Within DFT (PBEsol), the cesium cadmium telluride Cs3CdTe3 in C2/m, #12 is found to have a bulk modulus of 14 GPa.
the scandium aluminum boride ScAlB4 in Cmmm, #65 was studied in r2SCAN+rVV10, where its bulk modulus equals 194 GPa.
Within r2SCAN+D4, bismuthyl nitrate in Pcca, #54 is found to have a bulk modulus of 60 GPa.
Within r2SCAN meta-GGA, the Ag-Cd compound Ag2Cd3 in C2/m, #12 is found to have a bulk modulus of 80 GPa.
Within r2SCAN meta-GGA, h-indium manganite in P63cm, #185 is found to have a bulk modulus of 187 GPa.
the sodium zinc sulfide Na2ZnS2 in Ibam, #72 was studied in r2SCAN meta-GGA, where its bulk modulus equals 36 GPa.
Within r2SCAN+rVV10, the Tl-Bi compound TlBi in P21/m, #11 is found to have a bulk modulus of 37 GPa.
Sb2Te2S in Pnma was studied in r2SCAN+rVV10, where its bulk modulus equals 30 GPa.
Within r2SCAN meta-GGA, the Mg-Nb-Rh compound Mg5NbRh6 in P-3m1, #164 is found to have a bulk modulus of 143 GPa.
Within r2SCAN meta-GGA, the La-In-Bi compound La5In2Bi2 in Cmce, #64 is found to have a bulk modulus of 47 GPa.
Within r2SCAN+rVV10, TaSe4 in P4/mcc is found to have a bulk modulus of 60 GPa.
Within r2SCAN meta-GGA, nickel metasilicate in C2/c, #15 is found to have a bulk modulus of 124 GPa.